Calculated properties

Q: What does r2SCAN+rVV10 give for the reaction Y-O-H* + ZnEt2 → Y-O-ZnEt* + C2H6 (next cycle's ligand exchange; following O-H* + YCp3 → O-Y(C5H5)2* + CpH and then O-Y(C5H5)2* + H2O → O-Y(C5H5)(OH)* + CpH and then O-Y(C5H5)(OH)* + H2O → O-Y(OH)2* + CpH; the grafted Y is bonded to three O and one OH of the surface) on α-cristobalite SiO2(101) surface with 4.9 single silanol groups/nm² (lateral cell size 1.63 nm²) (remark: this method missed its lab check on barriers; a surface group had already gained or lost an atom, unlike in the equation; the reference surface relaxed to a lower form; the starting fragment isn't quite the equation's)?
A: The intrinsic activation energy (adsorbed state to transition state) is 1.39 eV, the ETS relative to the separated reactants is 0.26 eV, the reverse barrier from the adsorbed products is 1.72 eV and the effective barrier with desorption included (largest climb from any state to a later one along the reaction path) is 1.39 eV.